Within DFT (r2SCAN), the (112̄0) face of CuAg₆ (R3̄, #148) (film thickness 11.2 Å) is found to have a surface energy of 1.13 J m⁻².

Within DFT (r2SCAN), the (100) face of PbAgSeF (P4/nmm, #129) (film thickness 12.3 Å) is found to have a surface energy of 0.42 J m⁻².

Within hybrid DFT (HSE06), the (110) surface of Cs2LiFeCl6 (Fm-3m) (10.6 Å film) (remark: not the ground state) is found to have a surface energy of 0.15 J m⁻².

The (112̄0) face of SnInCu₆ (P6̄m2, #187) (film thickness 8.1 Å) was studied in DFT (PBEsol), where its surface energy equals 1.23 J m⁻².

The (101̄1) face of Sn₄CuPd₂ (R3̄m, #166) (film thickness 11.0 Å) was studied in HSEsol (remark: doubtful: it includes the strain energy of another functional's geometry), where its surface energy equals 0.81 J m⁻².

Within HSE03, the (010) surface of Ba3Au3Ag2 (Cmcm) (11.6 Å film) (remark: doubtful: it includes the strain energy of another functional's geometry) is found to have a surface energy of 0.40 J m⁻².

The (112̄0) face of SnGe₄Se₄Te (R3m, #160) (film thickness 6.0 Å) was studied in DFT (PBEsol), where its surface energy equals 0.42 J m⁻².

The (100) face of ordered MgS₀.₅Se₀.₅ (Pmmn, #59) (film thickness 9.4 Å) was studied in TPSS (remark: doubtful: it includes the strain energy of another functional's geometry), where its surface energy equals 0.91 J m⁻².

The (110) face of AlZnIr₂ (Fm3̄m, #225) (film thickness 8.5 Å) was studied in WC (remark: doubtful: it includes the strain energy of another functional's geometry), where its surface energy equals 2.32 J m⁻².

Within hybrid DFT (HSE06), the (100) face of ZnHg₂STe₂ (I4̄m2, #119) (film thickness 6.5 Å) (remark: doubtful: it includes the strain energy of another functional's geometry) is found to have a surface energy of 0.21 J m⁻².

Within hybrid DFT (HSE06), the (101̄0) face of GaIn₂Mg₆ (P6̄2m, #189) (film thickness 20.8 Å) (remark: doubtful: it includes the strain energy of another functional's geometry) is found to have a surface energy of 0.67 J m⁻².

The (010) face of MoTi₅C₆ (C2/m, #12) (film thickness 9.1 Å) was studied in DFT (PBEsol), where its surface energy equals 3.75 J m⁻².